Computed values

Task: estimate the LAK on r2SCAN geometries result for a Zn atom (neighbours O at 1.86, 1.88 and 1.91 Å; nearest metal Ga at 3.06 Å; 4.64 Å from the defect) at an O vacancy with two H 3.0 Å away (charge +1; as H2; the missing O was bonded to 1 Ga and 2 Zn; the metals nearest to the vacant site are Ga at 1.8 Å, Zn at 2.6 Å, Zn at 2.8 Å, In at 3.1 Å and Ga at 3.7 Å) in low-density a-InGaZnO4 (ρ = 4.75 g/cm³) (remark: not checked against measurements; a learned potential made the glass; the structure isn't a minimum in HSE06; the isotropic part lacks core polarization; this form is never the stable one in HSE06).
Answer: isotropic ⁶⁷Zn hyperfine coupling 18.3 MHz, principal ⁶⁷Zn hyperfine value (smallest in size) 17.4 MHz, principal ⁶⁷Zn hyperfine value (middle in size) 18.1 MHz and principal ⁶⁷Zn hyperfine value (largest in size) 19.5 MHz

Q: What does r²SCAN give for a Zn atom (neighbours O at 1.87, 1.93 and 1.93 Å; nearest metal Ga at 3.13 Å; 2.02 Å from the defect) at an O vacancy with two H 2.4 and 2.7 Å away (charge +1; as H2; the missing O was bonded to 1 In, 1 Ga and 1 Zn; the metals nearest to the vacant site are Ga at 2.0 Å, Zn at 2.0 Å, In at 2.9 Å, Ga at 3.1 Å and Ga at 3.2 Å) in amorphous indium gallium zinc oxide with an atomic ratio of In:Ga:Zn = 1:2:1 (remark: not checked against measurements; a learned potential made the glass; the isotropic part lacks core polarization; this form is never the stable one in HSE06)?
A: The isotropic ⁶⁷Zn hyperfine coupling is 81.5 MHz, the principal ⁶⁷Zn hyperfine value (smallest in size) is 74.3 MHz, the principal ⁶⁷Zn hyperfine value (middle in size) is 76.9 MHz and the principal ⁶⁷Zn hyperfine value (largest in size) is 93.2 MHz.

Task: estimate the r²SCAN result for a Zn atom (neighbours O at 1.98, 2.01, 2.09 and 2.28 Å; H at 1.74 Å; nearest metal Ga at 3.19 Å; 1.74 Å from the defect) at an O vacancy with one H 2.8 Å away (charge 0; as H on metal; the missing O was bonded to 1 In, 1 Ga and 2 Zn; the metals nearest to the vacant site are Ga at 2.0 Å, In at 2.0 Å, Zn at 2.2 Å, Zn at 2.5 Å and In at 3.6 Å) in amorphous indium gallium zinc oxide with an atomic ratio of In:Ga:Zn = 3:2:1 (remark: not checked against measurements; a learned potential made the glass; it may ionize in a larger cell; the isotropic part lacks core polarization; this form is never the stable one in HSE06).
Answer: isotropic ⁶⁷Zn hyperfine coupling -18.2 MHz, principal ⁶⁷Zn hyperfine value (smallest in size) -15.6 MHz, principal ⁶⁷Zn hyperfine value (middle in size) -17.9 MHz and principal ⁶⁷Zn hyperfine value (largest in size) -21.2 MHz

Task: estimate the HSE06 on r2SCAN geometries result for a Zn atom (neighbours O at 1.90, 1.95, 1.97 and 2.16 Å; nearest metal Ga at 2.71 Å; 4.21 Å from the defect) at an O vacancy holding one H (charge 0; as H on metal; the missing O was bonded to 3 Ga and 1 Zn; nearest metals Ga at 1.7 Å, Ga at 1.9 Å, Ga at 2.5 Å, Zn at 2.7 Å and Ga at 3.6 Å) in amorphous indium gallium zinc oxide with an atomic ratio of In:Ga:Zn = 1:4:1 (remark: not checked against measurements; a learned potential made the glass; it may ionize in a larger cell; the isotropic part lacks core polarization; this form is never the stable one in HSE06).
Answer: isotropic ⁶⁷Zn hyperfine coupling 13.6 MHz, principal ⁶⁷Zn hyperfine value (smallest in size) 10.2 MHz, principal ⁶⁷Zn hyperfine value (middle in size) 11.8 MHz and principal ⁶⁷Zn hyperfine value (largest in size) 18.9 MHz

Task: estimate the r²SCAN result for a Zn atom (neighbours O at 1.94, 1.95 and 1.97 Å; H at 1.79 Å; nearest metal Zn at 3.04 Å; 1.79 Å from the defect) at an O vacancy holding one H (charge 0; as H on metal; the missing O was bonded to 1 Ga and 3 Zn; nearest metals Zn at 1.6 Å, Ga at 1.9 Å, Zn at 2.3 Å, Zn at 2.3 Å and Ga at 3.2 Å) in amorphous Ga-Zn oxide (Ga:Zn = 1:5) (remark: not checked against measurements; a learned potential made the glass; it may ionize in a larger cell; the isotropic part lacks core polarization; this form is never the stable one in HSE06).
Answer: isotropic ⁶⁷Zn hyperfine coupling 32.6 MHz, principal ⁶⁷Zn hyperfine value (smallest in size) 28.2 MHz, principal ⁶⁷Zn hyperfine value (middle in size) 29.9 MHz and principal ⁶⁷Zn hyperfine value (largest in size) 39.5 MHz

Task: estimate the r²SCAN result for a Zn atom (neighbours O at 1.93, 1.95 and 1.99 Å; nearest metal Zn at 2.89 Å; 1.74 Å from the defect) at an O vacancy with one H 3.2 Å away (charge 0; as H on metal; the missing O was bonded to 2 Ga and 1 Zn; the metals nearest to the vacant site are Ga at 1.6 Å, Zn at 1.7 Å, Zn at 2.6 Å, Ga at 3.1 Å and Ga at 3.2 Å) in amorphous gallium zinc oxide with an atomic Ga:Zn ratio of 1:1 (remark: not checked against measurements; a learned potential made the glass; the isotropic part lacks core polarization; this form is never the stable one in HSE06).
Answer: isotropic ⁶⁷Zn hyperfine coupling 119 MHz, principal ⁶⁷Zn hyperfine value (smallest in size) 109 MHz, principal ⁶⁷Zn hyperfine value (middle in size) 112 MHz and principal ⁶⁷Zn hyperfine value (largest in size) 136 MHz

Task: estimate the r²SCAN result for a Zn atom (neighbours O at 1.91, 1.95, 1.96 and 2.13 Å; nearest metal Zn at 2.82 Å; 4.65 Å from the defect) at an O vacancy (charge +1; the missing O was bonded to 1 Ga and 2 Zn; nearest metals Ga at 1.6 Å, Zn at 1.9 Å, Zn at 2.1 Å, Ga at 2.9 Å and Zn at 3.4 Å) in amorphous gallium zinc oxide with an atomic Ga:Zn ratio of 1:2 (remark: not checked against measurements; a learned potential made the glass; the isotropic part lacks core polarization; this form is never the stable one in HSE06).
Answer: isotropic ⁶⁷Zn hyperfine coupling 9.8 MHz, principal ⁶⁷Zn hyperfine value (smallest in size) 9.0 MHz, principal ⁶⁷Zn hyperfine value (middle in size) 9.5 MHz and principal ⁶⁷Zn hyperfine value (largest in size) 10.8 MHz

Task: estimate the r²SCAN result for a Zn atom (neighbours O at 1.92, 1.94 and 1.97 Å; nearest metal Zn at 2.75 Å; 1.89 Å from the defect) at an O vacancy with one H 2.7 Å away (charge 0; as H on metal; the missing O was bonded to 1 In and 3 Zn; the metals nearest to the vacant site are Zn at 1.8 Å, Zn at 1.9 Å, Zn at 1.9 Å, In at 2.6 Å and In at 2.9 Å) in amorphous indium zinc oxide with an atomic In:Zn ratio of 1:2 (remark: not checked against measurements; a learned potential made the glass; it may ionize in a larger cell; the isotropic part lacks core polarization; this form is never the stable one in HSE06).
Answer: isotropic ⁶⁷Zn hyperfine coupling 116 MHz, principal ⁶⁷Zn hyperfine value (smallest in size) 106 MHz, principal ⁶⁷Zn hyperfine value (middle in size) 108 MHz and principal ⁶⁷Zn hyperfine value (largest in size) 133 MHz